First-principles data

Ga substituting for B (site 1 of 3) in NbW2MoB4 (space group Amm2) (1 in 12) was studied in DFT (r2SCAN) (remark: doubtful: two programs disagree under PBEsol), where its substitution energy E_sub equals 3.0 eV.
Within DFT-PBEsol, a Ta_Nb center (16-fold site) in Nb (space group #194) (substituted fraction x = 1/36) is found to have a substitution energy E_sub of 0.0 eV.